First-principles data

r2SCAN-D4//ωB97X-D3(BJ) run on the gas-phase dissociative electron attachment e⁻ + AsO2 → AsO⁻ + O (remark: not checked against measurements) finished: thermochemical threshold at 0 K = 2.45 eV
ωB97M-V//ωB97X-D3(BJ) run on electron-induced dipolar dissociation of gaseous InHF2 into F⁻ and InHF⁺ (remark: not checked against measurements) finished: thermochemical threshold at 0 K = 9.10 eV
B2GP-PLYP-D3(BJ)//ωB97X-D3(BJ) run on gas-phase dissociative ionization e⁻ + Hf(OMe)3 → Hf(OMe)2 + OCH3⁺ (rearranged) + 2 e⁻ (remark: not checked against measurements) finished: thermochemical threshold at 0 K = 12.05 eV
ωB97M-V//ωB97X-D3(BJ) run on dissociative ionization of gas-phase SnH2(AsH3) by electron impact to give SnH(AsH3)⁺ + H + 2e⁻ (remark: not checked against measurements) finished: thermochemical threshold at 0 K = 9.09 eV
B2GP-PLYP-D3(BJ)//ωB97X-D3(BJ) run on the gas-phase ion-pair formation e⁻ + HNiPr2 → NiPr2⁺ (rearranged) + H⁻ + e⁻, parent molecule: diisopropylamine (remark: not checked against measurements) finished: thermochemical threshold at 0 K = 8.44 eV
PBE0-D3(BJ)//ωB97X-D3(BJ) run on gas-phase ion-pair formation e⁻ + ZrCp(NMe2)2 → Zr(NMe2)2⁺ + Cp⁻ + e⁻ (remark: not checked against measurements) finished: thermochemical threshold at 0 K = 8.07 eV
r2SCAN-D4//ωB97X-D3(BJ) run on gas-phase ion-pair formation e⁻ + SiEt(OMe)3 → SiEt(OMe)2⁺ + OCH3⁻ + e⁻ (remark: not checked against measurements) finished: thermochemical threshold at 0 K = 9.48 eV
r2SCAN-D4//ωB97X-D3(BJ) run on reaction SnClI(g) + e⁻ → SnI(g) + Cl⁻(g) (remark: not checked against measurements) finished: thermochemical threshold at 0 K = 0.29 eV
PBE0-D3(BJ)//ωB97X-D3(BJ) run on dissociative ionization of gas-phase LuI3 by electron impact to give LuI2⁺ + I + 2e⁻ (remark: not checked against measurements) finished: thermochemical threshold at 0 K = 10.53 eV
CCSD(T)//ωB97X-D3(BJ) run on the gas-phase dissociative electron attachment e⁻ + NH2I → NH2 + I⁻ (remark: not checked against measurements) finished: thermochemical threshold at 0 K = -1.14 eV
PBE0-D3(BJ)//ωB97X-D3(BJ) run on gas-phase dissociative electron attachment e⁻ + InMe(iBu) → In(iBu)⁻ + CH3 (remark: not checked against measurements) finished: thermochemical threshold at 0 K = 0.86 eV
PBE0-D3(BJ)//ωB97X-D3(BJ) run on gas-phase dissociative electron attachment e⁻ + 4-ClC6H4NH2 → C6H4Cl (SMILES Clc1cc[c]cc1) + NH2⁻, parent molecule: 4-chloroaniline (remark: not checked against measurements) finished: thermochemical threshold at 0 K = 3.89 eV
r2SCAN-D4//ωB97X-D3(BJ) run on dissociative electron attachment to gas-phase AlH2(SiH3) forming SiH3⁻ and AlH2 (remark: not checked against measurements) finished: thermochemical threshold at 0 K = 1.47 eV
PBE0-D3(BJ)//ωB97X-D3(BJ) run on electron-induced dipolar dissociation of gaseous ZrOBr into O⁻ and ZrBr⁺ (remark: not checked against measurements) finished: thermochemical threshold at 0 K = 12.84 eV
r2SCAN-D4//ωB97X-D3(BJ) run on gas-phase dissociative ionization e⁻ + AlMeCl → AlMe + Cl⁺ + 2 e⁻ (remark: not checked against measurements) finished: thermochemical threshold at 0 K = 16.97 eV
ωB97M-V//ωB97X-D3(BJ) run on gas-phase dissociative electron attachment e⁻ + Ni(MeCp)(allyl) → Ni(allyl)⁻ + MeCp (remark: not checked against measurements) finished: thermochemical threshold at 0 K = 3.13 eV